{"compound": "SrO2", "space_group": "C2/c", "method": "HSE06", "magnetization M [μB per atom]": 0.00}
{"compound": "TlCdBr₃", "space_group": "Pm3̄m, cubic", "method": "HSEsol", "magnetization M [μB per atom]": 0.00}
{"compound": "Rb₂PtH₂", "space_group": "I4/mmm, tetragonal", "method": "r²SCAN", "magnetization M [μB per atom]": 0.00}
{"compound": "K₂Fe₂O₅", "space_group": "C2/m, monoclinic", "method": "r2SCAN+U", "magnetization M [μB per atom]": 0.00}
{"compound": "KSr₂ScSe₄", "space_group": "C2/m, monoclinic", "method": "r²SCAN", "magnetization M [μB per atom]": 0.00}
{"compound": "Gd₃AlO₆", "space_group": "Cmc2₁, orthorhombic", "method": "r²SCAN", "remark": "the magnetic order is undecided", "magnetization M [μB per atom]": 0.00}
{"compound": "PbSe", "space_group": "P4/nmm, tetragonal", "method": "PBE", "magnetization M [μB per atom]": 0.00}
{"compound": "SrCd₂TeO₆", "space_group": "P1̄, triclinic", "method": "r2SCAN+rVV10", "magnetization M [μB per atom]": 0.00}
{"compound": "CaPb₂WO₆", "space_group": "R3, rhombohedral", "method": "r²SCAN", "magnetization M [μB per atom]": 0.00}
{"compound": "LiLuF₄", "space_group": "I4₁/a, tetragonal", "method": "r2SCAN0", "magnetization M [μB per atom]": 0.00}
{"compound": "PdGe2", "space_group": "Pa-3", "method": "PBE", "magnetization M [μB per atom]": 0.00}
{"compound": "AuTe₂Cl", "space_group": "Cmcm, orthorhombic", "method": "r2SCAN+D4", "magnetization M [μB per atom]": 0.00}
{"compound": "YCuSi", "space_group": "P6₃/mmc, hexagonal", "method": "PBE", "magnetization M [μB per atom]": 0.00}
{"compound": "Lu₂Y₆Ge₃I₈", "space_group": "P2/m, monoclinic", "method": "r2SCAN+rVV10", "magnetization M [μB per atom]": 0.00}
{"compound": "CsNaSe", "space_group": "P4/nmm", "method": "HSE06", "magnetization M [μB per atom]": 0.00}
{"compound": "K4CoMo4O15", "space_group": "P-3", "method": "r2SCAN+U", "magnetization M [μB per atom]": 0.00}
{"compound": "AcCdInO₄", "space_group": "Pnma, orthorhombic", "method": "r²SCAN", "magnetization M [μB per atom]": 0.00}
{"compound": "YHfOsIr", "space_group": "P4mm, tetragonal", "method": "PBE", "magnetization M [μB per atom]": 0.00}
{"compound": "GdRuB₂", "space_group": "Pnma, orthorhombic", "method": "r²SCAN", "magnetization M [μB per atom]": 1.66}
{"compound": "Sc₂OsSi₂", "space_group": "C2/m, monoclinic", "method": "r²SCAN", "magnetization M [μB per atom]": 0.00}
{"compound": "ReOCl2", "space_group": "Immm", "method": "r2SCAN+rVV10", "magnetization M [μB per atom]": 0.00}
{"compound": "Ti₂CN", "space_group": "P6₃/mmc, hexagonal", "method": "r²SCAN", "magnetization M [μB per atom]": 0.00}
{"compound": "LuAgSe2", "space_group": "I41/amd", "method": "r2SCAN+rVV10", "magnetization M [μB per atom]": 0.00}
{"compound": "ordered PSe₀.₅S₀.₅", "space_group": "Cc, monoclinic", "method": "r2SCAN+D4", "magnetization M [μB per atom]": 0.00}